Computed values

a free-standing (100) film of 6 cation layers cut from non-polar orthorhombic (Pbcn) HfO2, indexed on a 4.9 × 5.7 × 5.2 Å cell, with 1 × (O replaced by NH) on each face per 30 Å² cell by r2SCAN+rVV10 (remark: not checked against measurements; sensitive to the arrangement of H) → absolute vacuum-level difference between the two surfaces 0.00 eV, ionization energy shift with respect to the bare film (referenced to the bulk band edge, average of both faces) -1.21 eV
unsupported (010) nanosheet comprising 6 cationic layers of orthorhombic Pca21-Hf0.5Zr0.5O2, polar axis c, Hf and Zr in alternate planes, with 1 NH3 taken up on each face per 27 Å² cell by HSE06 on r2SCAN+rVV10 geometries (remark: not checked against measurements; sensitive to the arrangement of H) → absolute vacuum-level difference between the two surfaces 0.00 eV, ionization energy shift with respect to the bare film (referenced to the bulk band edge, average of both faces) -2.09 eV
slab model of the orthorhombic Pbcn ZrO2 (011) surface (free-standing, 8 cation layers), indexed on a 5.0 × 5.6 × 5.2 Å cell, with 2 H2O taken up on each face per 38 Å² cell by PBEsol on r2SCAN+rVV10 geometries (remark: not checked against measurements; the Pbcn crystal isn't quite a minimum; it may have no barrier to the lower form; sensitive to the arrangement of H; only metastable) → absolute vacuum-level difference between the two surfaces 0.00 eV